Simulation summary

[LAK ΔSCF on r2SCAN geometries] amorphous InGaZnO4 of low density (5.24 g/cm³), O atom (neighbours Ga at 1.85 Å (which has 4 O), In at 2.07 Å (5 O), Zn at 2.07 Å (5 O)), defect-free, quenched sample 2 (remark: not checked against measurements; a learned potential made the glass): O 1s core-level binding energy shift relative to the O average in the defect-free film = -0.30 eV